When the hexagonal MoS2 (0001)/InGaAs2 (112) [zincblende (110)] heterointerface is calculated with r2SCAN+rVV10 with HSE06 band edges, the VBO (MoS2 relative to InGaAs2) is -0.577 eV and the CBO (MoS2 relative to InGaAs2) is 0.310 eV.
We ran r2SCAN+rVV10 with HSE06 band edges on the TlI (010)/Si (111) heterointerface, coincidence cell 2 and found that its VBO (TlI relative to Si) is -0.775 eV and its CBO (TlI relative to Si) is 0.359 eV.
We ran r2SCAN+rVV10 with HSE06 band edges on the cubic GeTe (110)/ZnTe (110) heterointerface and found that its VBO (GeTe relative to ZnTe) is 0.600 eV and its CBO (GeTe relative to ZnTe) is -1.15 eV.
We ran r2SCAN+rVV10 with HSE06 band edges on the MgSc2S4 (110)/LiBr (110) heterointerface, coincidence cell 2 and found that its VBO (MgSc2S4 relative to LiBr) is 0.411 eV and its CBO (MgSc2S4 relative to LiBr) is -3.11 eV.
When the Ba3P14 (010)/Ca2SnO4 (101) heterointerface is calculated with r2SCAN+rVV10 with HSE06 band edges, the VBO (Ba3P14 relative to Ca2SnO4) is 1.73 eV and the CBO (Ba3P14 relative to Ca2SnO4) is -0.306 eV.
We ran r2SCAN+rVV10 with HSE06 band edges on the TlInTe2 (110)/Tl2O (0001) heterointerface and found that its VBO (TlInTe2 relative to Tl2O) is 0.619 eV and its CBO (TlInTe2 relative to Tl2O) is 0.568 eV.
We ran r2SCAN+rVV10 with HSE06 band edges on Pnma SnS(100) on P3221 SiO2(10-10) and found that its VBO (SnS relative to SiO2) is 3.61 eV and its CBO (SnS relative to SiO2) is -3.03 eV.
When Fd-3m C(111) on R-3m NaRhO2(10-14) is calculated with r2SCAN+rVV10 with HSE06 band edges, the VBO (C relative to NaRhO2) is -0.849 eV and the CBO (C relative to NaRhO2) is 1.21 eV.
When the As2Se3 (010)/TmNiSb (110) heterointerface is calculated with r2SCAN+rVV10 with HSE06 band edges (remark: 4f levels left out), the VBO (As2Se3 relative to TmNiSb) is -0.926 eV and the CBO (As2Se3 relative to TmNiSb) is 0.655 eV.
We ran r2SCAN+rVV10 with HSE06 band edges on F-43m GaAs(110) on Pm-3m SrZrO3(110) and found that its VBO (GaAs relative to SrZrO3) is 3.27 eV and its CBO (GaAs relative to SrZrO3) is -0.269 eV.
We ran r2SCAN+rVV10 with HSE06 band edges on the Ba2ZnAs2 (010)/BaSe (100) heterointerface and found that its VBO (Ba2ZnAs2 relative to BaSe) is 1.61 eV and its CBO (Ba2ZnAs2 relative to BaSe) is 0.0620 eV.
When I41/a SrZnF4(001) on F-43m GaP(100) is calculated with r2SCAN+rVV10 with HSE06 band edges, the VBO (SrZnF4 relative to GaP) is -6.53 eV and the CBO (SrZnF4 relative to GaP) is -1.09 eV.
When the BaZrO3 (100)/Cu3TaTe4 (100) heterointerface is calculated with r2SCAN+rVV10 with HSE06 band edges, the VBO (BaZrO3 relative to Cu3TaTe4) is -1.05 eV and the CBO (BaZrO3 relative to Cu3TaTe4) is 1.99 eV.
We ran r2SCAN+rVV10 with HSE06 band edges on the ferroelectric orthorhombic ZrO2 (110)/Bi12GeO20 (110) heterointerface and found that its VBO (ZrO2 relative to Bi12GeO20) is -0.429 eV and its CBO (ZrO2 relative to Bi12GeO20) is 1.70 eV.
When the AlInAs2 (100) [zincblende (110)]/monoclinic Ga2O3 (100) heterointerface, coincidence cell 2 is calculated with r2SCAN+rVV10 with HSE06 band edges, the VBO (AlInAs2 relative to Ga2O3) is 3.31 eV and the CBO (AlInAs2 relative to Ga2O3) is 0.540 eV.
When F-43m BeTe(110) on I41/amd BaCu2O2(101), fit 3 is calculated with r2SCAN+rVV10 with HSE06 band edges, the VBO (BeTe relative to BaCu2O2) is -0.561 eV and the CBO (BeTe relative to BaCu2O2) is -0.762 eV.
When the ZnTe (110)/TiO2 (110) [P42/mnm] heterointerface is calculated with r2SCAN+rVV10 with HSE06 band edges, the VBO (ZnTe relative to TiO2) is 2.89 eV and the CBO (ZnTe relative to TiO2) is 1.55 eV.
We ran r2SCAN+rVV10 with HSE06 band edges on Pmn21 Cu2ZnSiS4(010) on Pmn21 AgCu2PS4(010) and found that its VBO (Cu2ZnSiS4 relative to AgCu2PS4) is -0.0777 eV and its CBO (Cu2ZnSiS4 relative to AgCu2PS4) is 0.128 eV.
When the HfSe3 (001)/TiO2 (110) [P42/mnm] heterointerface is calculated with r2SCAN+rVV10 with HSE06 band edges, the VBO (HfSe3 relative to TiO2) is 2.34 eV and the CBO (HfSe3 relative to TiO2) is -0.211 eV.
When the Ca4Sb2O (001)/SnO2 (100) heterointerface, coincidence cell 2 is calculated with r2SCAN+rVV10 with HSE06 band edges, the VBO (Ca4Sb2O relative to SnO2) is 2.67 eV and the CBO (Ca4Sb2O relative to SnO2) is 1.18 eV.
When the BaSi2O5 (100)/SnO2 (100) heterointerface is calculated with r2SCAN+rVV10 with HSE06 band edges, the VBO (BaSi2O5 relative to SnO2) is -0.644 eV and the CBO (BaSi2O5 relative to SnO2) is 3.18 eV.
We ran r2SCAN+rVV10 with HSE06 band edges on the orthorhombic BiVO4 (010)/K2S3 (010) heterointerface and found that its VBO (BiVO4 relative to K2S3) is -2.37 eV and its CBO (BiVO4 relative to K2S3) is -1.19 eV.
When the CsAu (110)/InAs (110) heterointerface is calculated with r2SCAN+rVV10 with HSE06 band edges, the VBO (CsAu relative to InAs) is -0.363 eV and the CBO (CsAu relative to InAs) is 0.416 eV.
When R-3c InF3(01-12) on P-3m1 Mg3Nb6O11(0001) is calculated with r2SCAN+rVV10 with HSE06 band edges, the VBO (InF3 relative to Mg3Nb6O11) is -5.95 eV and the CBO (InF3 relative to Mg3Nb6O11) is -0.693 eV.
We ran r2SCAN+rVV10 with HSE06 band edges on the BaGeF6 (11-20)/SrF2 (111) heterointerface and found that its VBO (BaGeF6 relative to SrF2) is -1.02 eV and its CBO (BaGeF6 relative to SrF2) is -1.53 eV.
When the CdTe (110)/Na2S (110) heterointerface is calculated with r2SCAN+rVV10 with HSE06 band edges, the VBO (CdTe relative to Na2S) is 1.73 eV and the CBO (CdTe relative to Na2S) is -0.562 eV.
When I41/amd YPO4(100) on Fd-3m Si(111) is calculated with r2SCAN+rVV10 with HSE06 band edges, the VBO (YPO4 relative to Si) is -4.40 eV and the CBO (YPO4 relative to Si) is 2.35 eV.
We ran r2SCAN+rVV10 with HSE06 band edges on the OsAs2 (010)/ZnO (10-10) heterointerface and found that its VBO (OsAs2 relative to ZnO) is 1.50 eV and its CBO (OsAs2 relative to ZnO) is 0.236 eV.
When the K2HgO2 (110)/Ta2O5 (100) heterointerface is calculated with r2SCAN+rVV10 with HSE06 band edges, the VBO (K2HgO2 relative to Ta2O5) is 0.674 eV and the CBO (K2HgO2 relative to Ta2O5) is -0.725 eV.
We ran r2SCAN+rVV10 with HSE06 band edges on Pbam Pb3O4(100) on Fd-3m Si(111), fit 2 and found that its VBO (Pb3O4 relative to Si) is -1.29 eV and its CBO (Pb3O4 relative to Si) is -0.661 eV.
We ran r2SCAN+rVV10 with HSE06 band edges on the LaOBr (001)/monoclinic Ga2O3 (100) heterointerface and found that its VBO (LaOBr relative to Ga2O3) is 0.0538 eV and its CBO (LaOBr relative to Ga2O3) is 0.911 eV.
When the hexagonal MoS2 (0001)/Na2Se (111) heterointerface is calculated with r2SCAN+rVV10 with HSE06 band edges, the VBO (MoS2 relative to Na2Se) is -0.605 eV and the CBO (MoS2 relative to Na2Se) is -2.11 eV.